Simulation summary

intermediate in the aqueous oxidation of the Si-P bond of SiH2(OH)-PH2 (a cluster model of phosphorus-doped silicon) by H2O2 with HF, 3 further explicit waters, etchant at 1 mol/L, its parts already together, multistep oxidation; at this point: adduct; B3LYP-D4/C-PCM; Si-P distance (bond to the leaving group) 2.269 Å